Within rev-vdW-DF2, SiH3SiH2SiH2 adsorbed on Si-terminated NiSi2(111) precovered with 7.8 CO per nm² (1.15 nm² cell) (remark: an adsorbed state may be short-lived; the layer has a lower arrangement that the search missed; the layer is metastable) is found to have a shortest bond between an Si atom of the adsorbate and an Si atom of the surface of 2.36 Å, a r_max(Si–H), adsorbate-internal bonds of 1.50 Å and a d_Si–Si of the adsorbed species of 2.35 Å.

Within rev-vdW-DF2, SiF3 adsorbed on Si-terminated IrSi(011) (axes b < a < c) precovered with 15.3 Si per nm² (1.57 nm² cell) (remark: the surface itself rearranges; the layer is metastable) is found to have a shortest bond between an Si atom of the adsorbate and an Si atom of the surface of 2.33 Å and a r_max(F–Si), adsorbate-internal bonds of 1.60 Å.